Simulation summary

r²SCAN predicts that LaScAu (P4/nmm, No. 129) has a magnitude of the Sc quadrupole coupling constant of 7.96 MHz and a highest ν_NQR(Sc) of 1.71 MHz.